{"compound": "Ru4Ag3Te8Cl3", "space_group": "Pmn2_1, No. 31", "method": "r2SCAN", "heat of formation [eV per atom]": -0.43}
{"compound": "Re4Ta3Ti", "space_group": "Im-3m, No. 229", "method": "r2SCAN", "heat of formation [eV per atom]": -0.51}
{"compound": "Al2S3", "space_group": "Pna2_1, No. 33", "method": "r2SCAN", "heat of formation [eV per atom]": -1.19, "lab value": "Al2S3 (P61): formation enthalpy -172.9 kcal/mol (298 K, combustion microbomb calorimetry)"}
{"compound": "ZrLu2S5", "space_group": "C2/c, No. 15", "method": "r2SCAN+rVV10", "heat of formation [eV per atom]": -2.08}
{"compound": "Zr2Gd2O7 pyrochlore", "method": "r2SCAN", "heat of formation [eV per atom]": -3.75}
{"compound": "In2SbTe", "space_group": "R-3m, No. 166", "method": "r2SCAN", "heat of formation [eV per atom]": -0.25}
{"compound": "MgOs2O6", "space_group": "C2/m", "method": "r2SCAN", "heat of formation [eV per atom]": -1.53}
{"compound": "Mn4Pb3SrS4Br8", "space_group": "Pm, No. 6", "method": "r2SCAN+U+rVV10", "heat of formation [eV per atom]": -1.24}
{"compound": "Mg3As2I12", "space_group": "P2/m, No. 10", "method": "HSE06", "heat of formation [eV per atom]": -0.71}
{"compound": "W4AlLiSi7N16", "space_group": "R-3m, No. 166", "method": "r2SCAN", "heat of formation [eV per atom]": -1.12}
{"compound": "L-SbOF", "space_group": "Pnma, No. 62", "method": "r2SCAN+D4", "heat of formation [eV per atom]": -1.93}
{"compound": "WNbTi2C4", "space_group": "I-4m2, No. 119", "method": "r2SCAN", "heat of formation [eV per atom]": -0.68}
{"compound": "CuO", "space_group": "Pbam, No. 55", "method": "r2SCAN+U", "heat of formation [eV per atom]": -0.79, "lab value": "CuO (monoclinic, C2/c): formation enthalpy -157.3 kJ/mol"}
{"compound": "InSbS3", "space_group": "Pnma, No. 62", "method": "r2SCAN+rVV10", "heat of formation [eV per atom]": -0.56}
{"compound": "BaNaBr3", "space_group": "Pnma, No. 62", "method": "r2SCAN", "heat of formation [eV per atom]": -2.22}
{"compound": "As2S3", "space_group": "P6_3cm, No. 185", "method": "r2SCAN+rVV10", "heat of formation [eV per atom]": -0.15, "lab value": "As2S3 (α, orpiment, P21/c): formation enthalpy -85.8 kJ/mol (298.15 K)"}